First-principles data

With HSE06 hybrid DFT, we obtain for Ag3Al2GaS6 in P31m a formation energy of -0.72 eV/atom.